Simulation summary

When BiGe4Te5 [R-3m] is calculated with DFT-r2SCAN, the rms Fermi velocity is 7.57 10⁵ m/s.